Simulation summary

Within RPBE, InBPAs in No. 156 (+1.6% biaxial strain in the (10-10) plane, other dimensions held) is found to have a calculated band gap of 0.00 eV.

Within PBE+D3(BJ), Rb$_2$FCl in No. 123 is found to have a calculated band gap of 4.67 eV.

Within PBE0, SnPbCs$_2$Br$_6$ in No. 123 (+1.2% biaxial strain in the (110) plane) is found to have a calculated band gap of 2.50 eV.

Within MS2, B20 CoSi in P213 is found to have a calculated band gap of 0.00 eV.